According to r²SCAN+rVV10, Nb2PtSe4S2 (C2/m) has an energy cost of exfoliation per unit area (ΔE_exf) of 22.8 meV/Å², an energy cost per atom of exfoliating a layer of 79 meV atom⁻¹, a Fermi-level DOS of the isolated layer of 0.19 per eV per atom, a monolayer band overlap of 0.51 eV and a single-layer work function Φ of 5.44 eV.
According to HSE06, the Mn–P complex (Mn_{Ga}–P_{N}) in wurtzite GaN has a M_tot (q = +2) of 2 μB, a M_tot (q = +1) of 3 μB, a M_tot (q = 0) of 4 μB and a M_tot (q = -1) of 5 μB.
According to HSE06, the Mg–Zn complex (Mg_{Ga}–Zn_{Ga}) in monoclinic Ga2O3 has a M_tot (q = -1) of 1 μB and a M_tot (q = -2) of 0 μB.
At the r²SCAN level, interstitial Ta diffusion in Si (diamond-cubic, neutral charge state, unpaired electrons: 1) (remark: If the spin changes on the way, to 3 unpaired electrons, the barrier in r2SCAN could be as low as 2.43 eV; If the spin changes on the way, to 3 unpaired electrons, the barrier in HSE06 could be as low as 2.36 eV) shows an Em (3D) of 2.57 eV.
At the r²SCAN+rVV10 with HSE06 band edges level, a native Be interstitial in tetragonal CdBeTe2 (I-42d) (at the chemical potential limit most favorable to the defect) (remark: further charges may be stable) shows a midgap formation energy of 3.18 eV.
According to r²SCAN with HSE06 band edges, Mg on the Y site in triclinic YCuW2O8 (P-1) (remark: further charges may be stable) has a ZPL position for electron capture by a center of charge 0 of 1.91 eV, a lattice relaxation energy for electron capture by the 0 charge state of 0.34 eV, a mean phonon energy of the q → q − 1 electron-capture transition with q = 0 of 71 meV, a classical ΔEb for nonradiative electron capture at charge 0 of 1.80 eV, a free-to-bound emission peak (radiative electron capture, initial q = 0) of 1.57 eV and a PL FWHM (300 K, electron capture, initial charge 0) of 0.39 eV.
At the r²SCAN+rVV10 level, the (001) face of tetragonal LaBiOS2 (top layer S, then Bi) shows a surface energy σ of 0.3 J/m^2.
At the r²SCAN+rVV10 level, monoclinic NaGa2UBr8 (P2/m) shows an energy above the hull (EAH) of 173 meV atom⁻¹, an atomization energy per atom of 3.24 eV atom⁻¹, a ρ of 4.44 g/cm^3 and an energy of formation including the spin-orbit interaction of -1.159 eV atom⁻¹.
According to r²SCAN with HSE06 band edges, Pb on the Bi site in monoclinic Bi4Ti3O12 (Pc) (crystallographic site 2a located at 0.45, 0.25, 0.74) has a (-1/+1) charge transition level above the VBM of 1.08 eV and a (-1/+1) charge transition level below the CBM of 2.75 eV.
At the r²SCAN with HSE06 band edges level, an Ag-on-Ti antisite in monoclinic Ag2Ti4O9 (C2/m) (Wyckoff site 4i, x = 0.3, y = 0, z = 0.61) (remark: further charges may be stable) shows a PL FWHM (300 K, electron capture, initial charge -2) of 0.53 eV.
According to r²SCAN, the (101) face of tetragonal URuSb2 (P4/nmm) (top layer Sb, then RuSb) has a displacement of surface antimony atoms away from the middle of the slab of 0.12 Å.
At the r²SCAN with HSE06 band edges level, a vacant Y site in monoclinic Y4C7 (P21/c) (crystallographic site 4e at (0.05, 0.16, 0.16), synthesis conditions most favoring the defect) (remark: further charges may be stable) shows an energy of formation for net charge -2 with the electron chemical potential at the VBM of 5.77 eV and an energy of formation for net charge -3 with the electron chemical potential at the VBM of 6.24 eV.